Calculated properties

reaction Ir(C2H4)2(Cp)* → Ir(cyclo[CCHCHCHCH])(C2H4)2* + H* on Al/Ir-terminated IrAl(110)
functional: harmonic transition-state theory on rev-vdW-DF2
remark: this method missed its lab check on barriers; an adsorbate's ring lies on the surface, and has nearly left its metal
log10 of the backward rate constant in s⁻¹ (300 °C, per site at unit coverages): -5.1

clean Ir(111), C atom (in C6H14NSi; bonded to 3 H and C; one of 4 alike) of reacted SiH3(NiPr2) (split into C6H14NSi (on Ir) and 3 × H (on Ir)), at a coverage of 0.98/nm²
functional: PBEsol ΔSCF on r2SCAN+rVV10 geometries
remark: not checked against measurements; other products may be lower; the hole is probably overscreened in this small cell; a charge-transfer final state, so the main line may lie higher
core-level C 1s binding-energy shift (relative to C bonded to 3 H and C in gaseous SiH3(NiPr2), after adding the adsorbate-free surface's work function): -0.02 eV

interfacial Si dangling bond with two Si and one Ge neighbours at SiO2 on Si0.5Ge0.5(001) coherently strained to Si, 0.8 Å into the Si0.5Ge0.5 from interface 2, total charge 0, reaction: Si-H + NH3 → Si-NH2 + H2
functional: r2SCAN+rVV10 + transition-state theory with a kT/h prefactor
remark: one path at one site in one model; may include a change elsewhere in the stack; not checked against measurements
log10 of the zero-point-corrected forward rate per second (at 125 °C): 2.5
log10 of the zero-point-corrected forward rate per second (at 400 °C): 7.0
log10 of the zero-point-corrected reverse rate per second (at 125 °C): 0.2
log10 of the zero-point-corrected reverse rate per second (at 400 °C): 5.6

In-Ga-Zn oxide (amorphous, 3:1:1 metal atomic ratio), O atom (bonded to 4 In; 2.64 Å from the defect) at an O vacancy holding one H (charge +1; as H on metal; the missing O was bonded to 3 In and 1 Zn; nearest metals In at 2.1 Å, In at 2.2 Å, Zn at 2.6 Å, In at 2.7 Å and Zn at 2.9 Å)
functional: r2SCAN meta-GGA
remark: not checked against measurements; a learned potential made the glass; without the cell's charged background, about 0.2 eV higher per unit of positive charge; with the core hole its sign may differ
initial-state O 1s binding-energy shift (relative to its element's mean in the defect-free film): 0.52 eV
initial-state O 1s binding-energy shift (relative to the same atom without the defect): 0.23 eV